Simulation summary

1. Y$_4$Te$_7$ in P$\bar{4}$2m: r2SCAN+rVV10 E$_{form}$ -1.5 eV atom⁻¹